DFT results

According to PBEsol, cubic Ga4Sb3P (#215) (-3% uniaxial strain along [111]) has an electronic DOS in a window of about ±0.2 eV centered on the Fermi energy of 0.036 states/eV per atom, an E_strained − E_unstrained of 7.566 meV/atom and a uniaxial stress σ (positive in tension) of -3.082 GPa.
At the MS2 level, cubic AgLaMg2 (#216) shows an electronic DOS in a window of about ±0.2 eV centered on the Fermi energy of 0.507 states/eV per atom and an average band velocity magnitude at E_F of 3.493 10⁵ m/s.
At the LDA (VWN) level, TaGa2Al3 (P-4m2) (on the lattice of HfGa2Al3) shows an electronic DOS in a window of about ±0.2 eV centered on the Fermi energy of 0.425 states/eV per atom.
At the r2SCAN level, tetragonal AlRhPd2 (#123) shows an electronic DOS in a window of about ±0.2 eV centered on the Fermi energy of 0.898 states/eV per atom and an average band velocity magnitude at E_F of 3.884 10⁵ m/s.